Computed values

Ba2LuAsO6 (No. 225) / vdW-DF2 / lowest optical phonon frequency at Γ (imaginary shown as negative) 119.2 cm-1
Hf3CN2 (No. 189) / PET-OMAD-S (machine-learned potential) / lowest optical phonon frequency at Γ (imaginary shown as negative) 64.31 cm-1
α-V2O5 (Pmmn), +1.5% biaxial strain in the (100) plane / PBEsol / lowest optical phonon frequency at Γ (imaginary shown as negative) 66.16 cm-1 / ⟨ε∞⟩ 5.337 / static refractive index n(0) averaged over directions 2.310; vs experiment: unstrained V2O5 (Pmmn): electronic permittivity 4, refractive index 2.42
ScNbCo4 (No. 216), +2% biaxial strain in (110), no Poisson relaxation / PBEsol / lowest optical phonon frequency at Γ (imaginary shown as negative) 73.59 cm-1